Calculated properties

formula & symmetry & system & method & remark & result \\
\hline
W(110) (bare) against a-Si3N4 terminated by NH2 at 4.3 per nm² and NH at 4.3 per nm² & - & initial uptake of tetrakis(dimethylamido)hafnium after the inhibitor hexafluoroacetylacetone (enol) (100 Pa; a full layer wherever it stays), partial pressure of the precursor: 10 Pa & transition-state theory on optB88-vdW//r²SCAN+rVV10 (no better than guessing on published processes) & r2SCAN+rVV10 missed its lab check on sticking probabilities; first steps on ideal surfaces, not a film's selectivity; one patch of a glass that a learned potential made; the slab has a lower form; this approach missed its lab check on selectivity; uptake on Si3N4 may be too low; uptake on W(110) is rough & log10 of the uptake rate on W(110) over that on Si3N4 (150 °C) 22.5; log10 of the uptake rate on W(110) over that on Si3N4 (250 °C) 18.2; log10 of the uptake rate on W(110) over that on Si3N4 (350 °C) 15.3 \\
the gas-phase reaction Zr(MeCp)(NH2)3 → Zr(MeCp)(NH2)2 + NH2 & - & - & a collision-limit estimate on ωB97M-V//PBE0-D3(BJ) & not checked against measurements & log10 of an upper bound on the high-pressure rate constant in s⁻¹ (200 °C) -24.8; log10 of an upper bound on the high-pressure rate constant in s⁻¹ (300 °C) -17.3; log10 of an upper bound on the high-pressure rate constant in s⁻¹ (400 °C) -12.0 \\
RP-type layered perovskite Ba2ZrO4 & - & vanishing stress tensor & DFT (LDA) & not checked against measurements & energy relative to 1 perovskite BaZrO3 + 1 rock-salt BaO -160.7 meV per formula unit \\
cleavage of the Si–C bond in Si(OH)2F-CH3, a molecular model of low-k organosilicate glass, by the HF2⁻ ion in water & - & extra explicit H2O: 3, etchant: 1 mol/L, pathway: direct, no adduct & DLPNO-CCSD(T)/CBS//B3LYP-D4 plus ωB97M-V/SMD solvation & this method missed its lab check & Gibbs energy of the reactant complex relative to the separated reactants (25 °C) 12.0 kJ/mol; Gibbs energy of the transition state relative to the separated reactants (Si-F forms, Si-C breaks and H transfer, 25 °C) 149.2 kJ/mol; Gibbs energy of the product complex relative to the separated reactants (25 °C) -108.0 kJ/mol \\
pristine Ru(0001) & - & reaction [CHO2]* + Hf(NMe2)4 → NMe2* + [CHO2]Hf(NMe2)3* (Hf(NMe2)4 = tetrakis(dimethylamido)hafnium) at a full inhibitor layer of HCOOH (bound by HCOOH → CHO2* + ½ H2; 7.6 per nm²), 1.57 nm² slab cell, gas phase at 10 Pa & transition-state theory on optB88-vdW//r²SCAN+rVV10 & not checked against measurements; an inhibitor lifts off the surface, over an unknown barrier; includes a rearrangement of the surface; with estimated vibrations & log10 of the rate constant of the reaction from the adsorbed state in s⁻¹ (250 °C) -12.1 \\
a free-standing (010) film of 6 cation layers cut from monoclinic (P21/c) HfO2 & - & at -1.5% biaxial strain, bare & r²SCAN+rVV10 & the same calculation in HSE06 missed its lab check; the k-mesh can miss a band edge & ionisation energy (from the bulk band edge, mean of both faces) 8.44 eV \\
Si dangling bond (backed by three N) near the interface of SiO2 on Si3N4 & - & 2.0 Å into the amorphous Si3N4 from interface 1, total charge 0, reaction: Si-H → bare Si + H on a nearby anion & RPBE + transition-state theory with a kT/h prefactor & one path at one site in one model; not checked against measurements & log10 of the zero-point-corrected forward rate per second (at 125 °C) -25.5; log10 of the zero-point-corrected forward rate per second (at 400 °C) -9.6 \\
amorphous SiO2 surface bearing 4.1 OH groups per nm² & - & bis(cyclopentadienyl)dihydridomolybdenum adsorbed on a full inhibitor layer of (dimethylamino)trimethylsilane (bound by SiMe3(NMe2) + H* → SiC3H9* + C2H7N; 2.8 per nm²), 1.45 nm² of surface per supercell & r²SCAN+rVV10 & one patch of a glass that a learned potential made; the slab has a lower form & shortest distance from the molecule's H to an inhibitor's H 2.16 Å; height of the precursor's Mo above the undisturbed layer's top heavy atom 1.6 Å; net Bader charge of the adsorbed molecule 0.00 e \\
N in place of O at the 180° domain wall on (010) in polar orthorhombic (Pca21) ZrO2 & - & with the tetragonal pattern reversed and the polar layers in register, which is locally Pbca, charge -1, defect at (0.25, 0.75, 0.25) of the non-polar parent's cell, 3-fold O site, one defect per 54 Å² of wall, wall moving with oxygen crossing the cation plane & PBEsol on r²SCAN+rVV10 geometries & not checked against measurements; uncorrected for its images' field, which can attract the wall & barrier for the wall to step through the defect (easier direction) 0.616 eV; barrier for the wall to step through the defect (harder direction) 0.661 eV; highest overall climb for the wall to pass the defect (easier direction) 0.700 eV; highest overall climb for the wall to pass the defect (harder direction) 0.715 eV \\
gas-phase dissociative ionization e⁻ + SnMe3(NH2) → SnMe3 + NH2⁺ + 2 e⁻ & - & - & B2GP-PLYP-D3(BJ)//ωB97X-D3(BJ) & not checked against measurements & thermochemical threshold energy at 0 K 14.36 eV \\
thermal ALD of WSi2 on Si-terminated tetragonal WSi2(112) from WOF4, then SiCl4, then H2 & - & doses: 10 Pa for 2 s then 100 Pa for 10 s then 100 Pa for 10 s, with 5 s purges & a mean-field microkinetic model on r²SCAN+rVV10//rev-vdW-DF2 (worse than guessing on published processes) & this model missed its lab check; some by-products' volatility is assumed; saturation is unsure, as dense layers rebuild the surface; no growth of WSi2; that may be false, as this functional puts deposition too far uphill; not yet steady & net Si growth per cycle (400 °C) 0.00 atoms/nm²; net W growth per cycle (400 °C) 0.021 atoms/nm² \\
clean TiN(100) surface & - & tricarbonyl(trimethylenemethane)ruthenium adsorbed on a full inhibitor layer of bis(dimethylamino)dimethylsilane (bound by SiMe2(NMe2)2 → SiC4H12N* + C2H6N*; 1.1 per nm²), less one molecule per cell,, 1.78 nm² slab cell, gas phase at 10 Pa & transition-state theory on r²SCAN+rVV10 & not checked against measurements; its electronic state is in doubt; the adsorbed precursor has a lower state, perhaps behind a barrier; with estimated vibrations & log10 of the equilibrium fractional coverage by the intact molecule, ignoring reactions (250 °C) -6.3 \\
gas-phase reaction LaCp2(tBu) → LaCp2 + tBu & - & - & PBE0-D3(BJ) & not checked against measurements & bond dissociation enthalpy at 298 K 211.7 kJ/mol; reaction entropy at 298 K and 1 bar 194 J/(mol K) \\
single gas-phase pair of neutral He atoms & - & lowest-energy state found, separate α and β spatial orbitals & scalar-relativistic ωB97M-V & unlike r2SCAN's & net number of unpaired spins (0.35 Å apart) 2 \\
formation of Hacac* and Mo(acac)* from Mo(acac)2* and H* on Mo(110) & - & Hacac: acetylacetone (enol), acac: acetylacetonate & harmonic transition-state theory on r²SCAN+rVV10//rev-vdW-DF2 & the same calculation in rev-vdW-DF2 missed its lab check on barriers; a lower path, on which other bonds change too, may exist; only an estimate, as no saddle converged & log10 of the forward rate constant in s⁻¹ (200 °C, per site at unit coverages) -24.0; log10 of the forward rate constant in s⁻¹ (300 °C, per site at unit coverages) -17.5; log10 of the forward rate constant in s⁻¹ (400 °C, per site at unit coverages) -12.9; log10 of the backward rate constant in s⁻¹ (300 °C, per site at unit coverages) -1.4 \\
oxygen vacancy near the a-HfO2/a-InGaZnO4 interface & - & 0.0 Å into the amorphous HfO2 from interface 1, total charge +2, reaction: H in the O vacancy + H on a nearby anion → the vacancy + H2 & DFT (r2SCAN) & one path at one site in one model; may include a change elsewhere in the stack; the products have a lower arrangement; only H's modes are counted; not checked against measurements & zero-point correction to the forward barrier (with hydrogen) -0.102 eV; zero-point correction to the forward barrier (with deuterium) -0.072 eV; zero-point correction to the reverse barrier (with hydrogen) -0.011 eV; zero-point correction to the reverse barrier (with deuterium) -0.008 eV; zero-point correction to the reaction energy (with hydrogen) -0.091 eV; zero-point correction to the reaction energy (with deuterium) -0.065 eV \\
a free-standing (100) film of 6 cation layers cut from non-polar orthorhombic (Pbcn) Hf0.5Zr0.5O2 & - & indexed on a 4.9 × 5.7 × 5.2 Å cell, Hf and Zr in alternate planes, with 2 H2O taken up on each face per 30 Å² cell & r²SCAN+rVV10 & not checked against measurements & energy relative to the bulk monoclinic (P21/c) phase and free H2O at 0 K 125.7 meV per cation; energy of the crystal that it was cut from relative to the bulk monoclinic (P21/c) phase 131.9 meV per cation \\
vacant O site near the interface of the HfO2/SiO2 stack on the (001) face of Si & - & 0.9 Å into the amorphous SiO2 from interface 4, the lower (001) face of Si against SiO2, at a site bonded to 2 Si, Fermi level at the VBM of Si, against O2 molecules & HISS & one site in one model; not converged with the cell's size; not checked against measurements & formation energy (charge +2) 5.91 eV \\
bare Mo(110) versus amorphous Si3N4 with 4.3 F and 4.3 NH per nm² & - & initial uptake of MoF6 with no inhibitor, partial pressure of the precursor: 10 Pa & transition-state theory on rev-vdW-DF2//r²SCAN+rVV10 (no better than guessing on published processes) & this method missed its lab check on sticking probabilities; first steps on ideal surfaces, not a film's selectivity; one patch of a glass that a learned potential made; the limits are for a further step that takes 1 s or no time; the slab has a lower form; this approach missed its lab check on selectivity; uptake on Mo(110) may be too high & lower limit of log10 of the uptake rate on Mo(110) over that on fluorinated Si3N4 (250 °C) 0.0; lower limit of log10 of the uptake rate on Mo(110) over that on fluorinated Si3N4 (400 °C) 0.0; lower limit of log10 of the uptake rate on Mo(110) over that on fluorinated Si3N4 (550 °C) 0.0; upper limit of log10 of the uptake rate on Mo(110) over that on fluorinated Si3N4 (250 °C) 8.5; upper limit of log10 of the uptake rate on Mo(110) over that on fluorinated Si3N4 (400 °C) 8.8; upper limit of log10 of the uptake rate on Mo(110) over that on fluorinated Si3N4 (550 °C) 7.9 \\
ZnInGaO4 & R3m, no. 160 & barium-for-zinc substitution (BaZn) & DD-RSH-CAM & - & distance from the Ba atom to its nearest neighbour, O (charge +2) 2.35 Å; displacement of the Ba atom from the lattice site (charge +2) 1.00 Å; distance from the Ba atom to its nearest neighbour, O (charge +1) 2.32 Å; displacement of the Ba atom from the lattice site (charge +1) 0.26 Å; distance from the Ba atom to its nearest neighbour, O (charge 0) 2.33 Å; displacement of the Ba atom from the lattice site (charge 0) 0.22 Å \\
Y on Ta's site in amorphous Ru50Ta50 & - & mean over sites & DFT (r2SCAN) & a learned potential made the glass & Bader charge of Y 1.47 e; Bader volume of Y 13.2 Å³; magnetic moment of Y 0.0 μB; distance from Y to its nearest atom 2.73 Å \\
a Si dangling bond (backed by three O) near the interface of SiO2 on the polar faces of 4H-SiC & - & 4.6 Å into the amorphous SiO2 from interface 1, the Si face, (0001), of 4H-SiC against SiO2, total charge 0, reaction: Si-H + H′2 → Si-H′ + HH′ & RPBE + transition-state theory with a kT/h prefactor & one path at one site in one model; the same calculation in HSE06 missed its lab check & log10 of the zero-point-corrected forward rate per second (at 125 °C) -23.3; log10 of the zero-point-corrected forward rate per second (at 400 °C) -8.3; log10 of the zero-point-corrected reverse rate per second (at 125 °C) -22.9; log10 of the zero-point-corrected reverse rate per second (at 400 °C) -8.1 \\
amorphous In-Ga-Zn-O (In:Ga:Zn = 2:3:1) & - & 12 Zn atoms, pristine, quenched model 1 & DFT (r2SCAN) & not checked against measurements; a learned potential made the glass & mean initial-state Zn 1s binding-energy shift (of the 5 bonded to 4 O, relative to the mean of all) 0.15 eV; mean initial-state Zn 1s binding-energy shift (of the 6 bonded to 5 O, relative to the mean of all) 0.02 eV \\
NiSi & Pnma, no. 62 & vacancy-mediated migration of copper, Ni sublattice, paired with V_Ni, lattice parameters b < a < c, rich limits at the elemental references or the onset of spontaneous vacancy formation, other compounds not considered & DFT (r2SCAN) & this method missed its lab check; diffusion in real samples may be far faster & activation energy of diffusion with equilibrium vacancies (Ni-rich) 4.36 eV; activation energy of diffusion with equilibrium vacancies (Si-rich) 3.42 eV \\